Computed values

Crystal, System, Method, Relative energy E_rel (reference: P31c structure) [meV per atom]
beta-silicon nitride, initial structure: P63/m, vdW-DF-C09, -1.63